Calculated properties

compound, system, theory, remark, isotropic component of the ⁹¹Zr hyperfine tensor [MHz]
monoclinic ZrO2, "V(O)–Sr(Zr) pair, charge +1, spin 1/2, on the O site with 3 Zr at a mean 2.09 Å, about C1 symmetry, nucleus: Zr with 7 O at 2.04 to 2.19 Å, 2.17 Å from the atom with the most spin", DD-PBE0 on HSE06 geometries, this charge is never the stable one; the isotropic part is numerically unsure by about 3 MHz; the isotropic part lacks core polarization, 12.8